DFT results

crystal	case	theory	remark	q<sub>Bader</sub>(attacked Si) [e]	leaving O Bader charge [e]	partial charge (Bader) on the attacking H of the molecule [e]	Bader charge q(H) of the transferred atom [e]
regular-density glassy SiO<sub>2</sub> (structure created by bond switching)	reaction Si-O + H2 → Si-H + H-O of one molecule with one Si-O bond, pre-reaction complex, site: 1.64 Å Si–O bond selected for low product energy, Si coordinated by 4 O, leaving O by 2 Si, angle to the bond 143°	r²SCAN+rVV10	the glass is a bond-switching model	3.26	-1.63	0.00	0.01